DFT results

PdCl₂ in #15; G0W0 from r2SCAN (with r2SCAN's spin-orbit coupling added); calculated least direct gap by G0W0 with spin-orbit coupling 2.88 eV; calculated excess of the least direct gap over the band gap by G0W0 with spin-orbit coupling 0.40 eV
Ba₂B₅O₉Cl in #9; G0W0 from r2SCAN (with r2SCAN's spin-orbit coupling added); calculated least direct gap by G0W0 with spin-orbit coupling 7.94 eV; calculated excess of the least direct gap over the band gap by G0W0 with spin-orbit coupling 0.10 eV
SrBiO₂Cl in #12; G0W0 from r2SCAN (with r2SCAN's spin-orbit coupling added); calculated least direct gap by G0W0 with spin-orbit coupling 5.13 eV; calculated excess of the least direct gap over the band gap by G0W0 with spin-orbit coupling 0.11 eV
Bi₂O₂Se in #139; G0W0 from r2SCAN (with r2SCAN's spin-orbit coupling added); calculated least direct gap by G0W0 with spin-orbit coupling 1.77 eV; calculated excess of the least direct gap over the band gap by G0W0 with spin-orbit coupling 0.79 eV
Na₂S₂O₇ in #5; G0W0 from r2SCAN (without spin-orbit coupling, for such light atoms); calculated least direct gap by G0W0 with spin-orbit coupling 9.44 eV; calculated excess of the least direct gap over the band gap by G0W0 with spin-orbit coupling 0.04 eV
CsTl₃F₄ in #6; G0W0 from r2SCAN (with r2SCAN's spin-orbit coupling added); calculated least direct gap by G0W0 with spin-orbit coupling 5.39 eV; calculated excess of the least direct gap over the band gap by G0W0 with spin-orbit coupling 0.31 eV
tolovkite (IrSbS); G0W0 from r2SCAN (with r2SCAN's spin-orbit coupling added); calculated least direct gap by G0W0 with spin-orbit coupling 2.06 eV; calculated excess of the least direct gap over the band gap by G0W0 with spin-orbit coupling 0.15 eV
SbTeI in #156; G0W0 from r2SCAN (with r2SCAN's spin-orbit coupling added); calculated least direct gap by G0W0 with spin-orbit coupling 0.91 eV; calculated excess of the least direct gap over the band gap by G0W0 with spin-orbit coupling 0.02 eV